Simulation summary

Crystal	Space group	Case	Theory	Remark	Result
KLiGa2S4	I-4	-	rev-vdW-DF2	-	calculated Eg 2.49 eV
In4NSb3	P3m1	-	HSEsol	-	calculated Eg 0.00 eV
Ti3VC2Sn2	P3m1	-	PET-OMAD-S (machine-learned potential)	without LO-TO splitting	highest-frequency Γ mode without LO–TO splitting 639 cm^-1
CdGe2	R-3m	-	DFT (r2SCAN)	-	volume per atom 22.5 A^3/atom
SrAg2SeTe	P3m1	-	DFT (r2SCAN)	without LO-TO splitting	highest-frequency Γ mode without LO–TO splitting 149 cm^-1
HfSnPt2Se8	P2/m	-	r²SCAN+D3(BJ)	-	directionally averaged hole effective mass (harmonic mean) 0.488 m0
FeRh3Al2	P4/mmm	uniaxial strain ε = +1.5% along [100]	SevenNet-l3i5 (machine-learned potential)	-	lowest q = 0 optical phonon frequency ν_opt (minus sign if imaginary) 85.83 cm^-1
Ti3Mn	Immm	-	PET-OMat-S (machine-learned potential)	-	heat of formation -0.17 eV/atom